Calculations on PtCoO₂ delafossite with LDA yield a DOS within ~0.4 eV of EF of 0.233 states/eV per atom. Calculations on substitutional Mn (Mn(Ta)) in α-Ta (12.5% Mn substitution) with LDA yield a DOS within ~0.4 eV of EF of 1.114 states/eV per atom.